1. vacuum-separated HfO2 (100) slab containing 8 cation planes and constructed from the tetragonal structure (space group P42/nmc), Miller indices referred to a 3.6 × 3.6 × 5.2 Å cell, NH substituted for O, 1 per 37 Å² surface cell on each side: PBEsol on r2SCAN+rVV10 geometries (remark: not checked against measurements; it may have no barrier to the lower form; only metastable) specific surface energy (mean of both faces, relative to the crystal and free NH3 and H2O at 0 K) 1.92 J m⁻²
2. unsupported ultrathin film of rutile-phase SnO2 (P42/mnm) consisting of 6 cation planes parallel to (110), surface cell: 2 × 1, adsorbates: none: one-shot HSE06 on r2SCAN+rVV10 orbitals and geometries (remark: not checked against measurements) specific surface energy (mean of both faces) 1.24 J m⁻², energy relative to bulk rutile (P42/mnm) 276.4 meV per cation
3. Co (No. 225), (553) facet, stepped surface with (111) terraces, unreconstructed: r2SCAN+rVV10 on rescaled PBEsol geometries (remark: not checked against measurements) specific surface energy 2.93 J m⁻² [experimental value: Co (Fm-3m): mean surface energy 1.95 J/m² (solid at melting point)]
4. freestanding (100)-oriented cubic fluorite CeO2 (Fm-3m) film 6 cation layers thick, relaxed in-plane lattice parameters, as-cut surface areas, clean surfaces: LDA on r2SCAN+rVV10 geometries (remark: not checked against measurements) specific surface energy (mean of both faces) 1.74 J m⁻², energy relative to bulk cubic fluorite (Fm-3m) 533.6 meV per cation, magnitude of the vacuum-level offset between the two faces 0.00 eV
5. substrate-free Hf0.5Zr0.5O2 film 5 cation layers thick, cut parallel to the (211) plane of the antipolar Pbca crystal, (hkl) in the 10.0 × 5.2 × 5.1 Å cell setting, Hf/Zr ordered in alternate planes, in-plane εxx = εyy = +1.5%, no adsorbates: r2SCAN+rVV10 (remark: not checked against measurements; it may have no barrier to the lower form; only metastable) specific surface energy (mean of both faces, relative to the equally strained crystal) 1.62 J m⁻², energy difference ΔE relative to the undeformed monoclinic (P21/c) bulk crystal 510.0 meV per cation, ΔE above the lowest-energy configuration found for the same film 14 meV per cation, magnitude of the vacuum-level offset between the two faces 0.05 eV
6. freestanding (110)-oriented film of GeO2 in the α-PbO2 structure (Pbcn, 4 cation layers thick), Miller indices referred to a 4.3 × 5.3 × 4.8 Å cell, 2 H2O adsorbed per 33 Å² surface cell on each side: LDA on r2SCAN+rVV10 geometries (remark: the same calculation in r2SCAN+rVV10 missed its lab check) specific surface energy (mean of both faces, relative to the crystal and free H2O at 0 K) -0.74 J m⁻², adsorption energy per H2O relative to the bare film (negative if favorable) -2.316 eV
7. TiN (No. 225), (332) facet, unreconstructed, vicinal to Ti-terminated (111), second-lowest-energy step-edge termination (PBEsol, midway chemical potentials), least-coordinated atom Ti with 2 neighbours, deficit of 0.33 N atoms per period relative to bulk and terraces: DFT-PBEsol (remark: not checked against measurements) specific surface energy (chemical potentials midway between the pure elements' limits) 4.14 J m⁻²
8. slab model of the orthorhombic Pca21 ZrO2 (010) surface (free-standing, 6 cation layers), polar direction c, strained -1.5% along both in-plane directions, no surface passivation: LDA on r2SCAN+rVV10 geometries (remark: not checked against measurements; it may have no barrier to the lower form; only metastable) specific surface energy (mean of both faces, relative to the equally strained crystal) 2.02 J m⁻², energy difference ΔE relative to the undeformed monoclinic (P21/c) bulk crystal 578.9 meV per cation, magnitude of the vacuum-level offset between the two faces 0.00 eV
9. 9-cation-layer α-Ga2O3(10-10) slab (corundum, R-3c) in vacuum, Miller indices referred to a 5.0 × 5.0 × 13.4 Å cell, clean surface: one-shot HSE06 on r2SCAN+rVV10 orbitals and geometries (remark: not checked against measurements) specific surface energy (mean of both faces) 1.57 J m⁻², energy above bulk β (C2/m) 438.1 meV per cation, bulk polymorph energy of the parent structure relative to β (C2/m) 72.4 meV per cation
10. Pt (No. 225), (223) facet, stepped surface with (111) terraces, unreconstructed: LDA on rescaled PBEsol geometries (remark: not checked against measurements) specific surface energy 2.16 J m⁻² [experimental value: Pt (Fm-3m): mean surface energy 2.28 J/m² (polycrystal)]
11. cubic ZnO (110) slab model (rock salt, Fm-3m, 10 cation layers, no substrate), (2×2) surface cell of 51 Å², 5 H2O adsorbed per side: LDA on r2SCAN+rVV10 geometries (remark: the same calculation in r2SCAN+rVV10 missed its lab check) specific surface energy (mean of both faces, relative to the crystal and free H2O at 0 K) -0.93 J m⁻², adsorption energy per H2O relative to the bare film (negative if favorable) -1.767 eV
12. unsupported w-AlN(0001) film (P6_3mc, 2 cation layers), 2×2 supercell, 3 F⁻ adsorbed on the positive surface and as many H⁺ on the negative surface per 33 Å² cell: PBEsol on r2SCAN+rVV10 geometries (remark: not checked against measurements) specific surface energy (mean of both faces, relative to the crystal and free HF at 0 K) -0.11 J m⁻², E − E(bulk P63mc wurtzite + free HF) at 0 K -55.8 meV per cation
13. unsupported w-GaN(0001) film (P6_3mc, 3 cation layers), 2×2 supercell, 3 OH⁻ adsorbed on the positive surface and as many H⁺ on the negative surface per 35 Å² cell: LDA on r2SCAN+rVV10 geometries (remark: not checked against measurements) specific surface energy (mean of both faces, relative to the crystal and free H2O at 0 K) 0.15 J m⁻², E − E(bulk P63mc wurtzite + free H2O) at 0 K 56.0 meV per cation
14. a free-standing (0001) film of 6 cation layers cut from hexagonal (P-3m1) La2O3, indexed on a 3.9 × 3.9 × 6.1 Å cell, 2×2 cell, bare: r2SCAN on r2SCAN+rVV10 geometries (remark: not checked against measurements) specific surface energy (mean of both faces) 0.79 J m⁻², energy above bulk hexagonal (P-3m1) 219.8 meV per cation, magnitude of the vacuum-level offset between the two faces 0.00 eV
15. 6-cation-layer α-Al2O3(11-20) slab (corundum, R-3c) in vacuum, indexing cell: 4.8 × 4.8 × 13.0 Å, surface substitution: O → 2 Cl, count on each face: 1 per 36 Å² cell: r2SCAN on r2SCAN+rVV10 geometries (remark: not checked against measurements) specific surface energy (mean of both faces, relative to the crystal and free HCl and H2O at 0 K) 1.64 J m⁻², ΔE vs. bulk α (corundum, R-3c) and free HCl, H2O, 0 K 303.1 meV per cation, E(products) − E(reactants) per O replaced by 2 Cl when the clean slab reacts with HCl and liberates H2O -1.443 eV, magnitude of the vacuum-level offset between the two faces 0.00 eV